Calculated properties

- substitutional Rh at a site 3.9 Å below the Pd(100) surface: rev-vdW-DF2 height of the rhodium atom over the uppermost atoms of the pristine surface -3.88 angstrom, off-center displacement of Rh 0.00 angstrom, nearest-neighbor Rh–Pd distance 2.74 angstrom, Rh Bader charge 0.11 e, largest host-lattice atomic displacement u_max 0.03 angstrom
- reaction Cu(Cp)* → Cu(cyclo[CCHCHCHCH])* + H* on Cu(111): harmonic transition-state theory on rev-vdW-DF2 (remark: this method missed its lab check on barriers; an adsorbate's ring lies on the surface, and has nearly left its metal) 300 °C reverse rate constant per site at unit coverages, log10(k/s⁻¹) 6.4
- unsupported 2-cation-layer Hf0.5Zr0.5O2 (001) slab cleaved from the tetragonal P42/nmc phase, indexed on a 3.6 × 3.6 × 5.2 Å cell, Hf and Zr in alternate planes, with 2 H2O taken up on each face per 26 Å² cell: PBEsol on r2SCAN+rVV10 geometries (remark: not checked against measurements; it may have no barrier to the lower form; only metastable) energy measured from the monoclinic (P21/c) bulk and a reservoir of free H2O at 0 K 17.9 meV per cation
- 4H-SiC(000-1), with one H on each top C atom, after replacing 12.2 H per nm² by Cl, 0.98 nm² cell: r2SCAN+rVV10 (remark: a rebuilt layer, which a real surface needn't reach; from a provisional projection; on the hexagonally stacked one of this polytype's two terraces) pre-modification mean ICOHP of the back bonds to C that survive, at surface Si that becomes bonded to 1 added Cl -7.27 eV, mean ICOHP of the intact Si–C back bonds after modification, for surface Si bonded to 1 added Cl -7.01 eV
- cleavage of the Nb–O bond by aqueous F⁻ in the NbO(OH)2-ONbO(OH)2 cluster model of Nb2O5, 3 further explicit waters, etchant at 1 mol/L, a path on which the metal first binds the new group: PBE0-D3(BJ)/SMD//B3LYP-D4 (remark: this method missed its lab check; no saddle was found, so a constrained structure stands in for it; includes the metal's uptake of water; the metal may hold too few waters; forms with a further bridge, which can be much lower, were left out) relative free energy of TS2 at 25 °C (Nb-O cleavage, separated reactants taken as zero) 0.2 kJ mol⁻¹
- SiH3Cl on Si-terminated C54 TiSi2(111) with 8.8 preadsorbed Br atoms per nm², 1.36 nm² cell: RPBE//rev-vdW-DF2 (remark: the same calculation in rev-vdW-DF2 missed its lab check on clean surfaces; the surface itself rearranges; the layer rearranges into a lower form than its reference; a pose with a barely broken bond is lower; an adsorbed state may be short-lived; the search may have missed a lower arrangement of the layer; may include a further rebuilding of the surface; the layer is metastable) ΔΔE_ads vs. clean surface (positive = weaker binding) 0.02 eV
- perovskite BaZrO3 supercell of 8 formula units with 1 Ba replaced by La and another 1 by Na, lowest arrangement found, stress-free, space group P-4m2: PBEsol (remark: not checked against measurements) lowest zone-centre optical mode frequency (40-atom cell, LO–TO splitting neglected) 49 cm^-1, highest Γ-point optical phonon frequency (40-atom cell, without LO-TO splitting) 782 cm^-1
- α-quartz SiO2 (P3221), C_{O}–V_{O} pair, net spin 1 μB at charge +1 and 2 μB at charge 0: HISS (remark: the spin is unsure; a lower electronic state was found; the carrier changes its orbital on the way; from an extrapolated curve; such barriers missed their lab check, and real ones can be far lower) classical hole capture barrier at charge 0 from the configuration coordinate diagram 0.78 eV
- amorphous In-Ga-Zn oxide (In:Ga:Zn = 1:1:2), O atom (bonded to 1 In, 1 Ga and 2 Zn; 2.99 Å from the defect) at interstitial H (charge +1; as a hydroxyl; nearest metals Zn at 2.4 Å, Zn at 2.4 Å, Zn at 2.5 Å, In at 2.7 Å and Zn at 2.8 Å): r2SCAN (remark: such values missed their lab check; a learned potential made the glass; includes a lasting rearrangement of the glass; the sign means little, as η is near 1) NQCC C_Q for ¹⁷O -1.46 MHz, EFG asymmetry parameter η 0.99
- HfB2 (P6/mmm), Mo migration by the vacancy mechanism, on Hf's site, paired with a vacancy of Hf: PBEsol on r2SCAN geometries m_Mo at the TS 0.11 Bohr magnetons
- AlOs (Pm-3m), isolated 0.45 nm thick (100) slab, 3 atomic layers, both faces Al-terminated: r2SCAN (remark: the relaxation wasn't fully converged; magnetic here, unlike the bulk, perhaps spuriously) relaxed interlayer distance between layers 1 and 2 from the top 1.388 angstrom, relaxed interlayer distance between layers 2 and 3 from the top 1.388 angstrom
- hydroxylated β-Ga2O3(010), with 5.8 terminal OH and 5.8 bridging OH per nm², reaction OH* + N2H4 → NHNH2* + H2O (surface group's replacement), 1.37 nm² cell: HSE06-D3(BJ)//r2SCAN+rVV10 (remark: not checked against measurements; the barrier may be largely the molecule's release from another site; the path ends above the lowest product, and the step's own rise may be far lower) overall activation energy, largest rise from any state to a later one, with desorption included 2.04 eV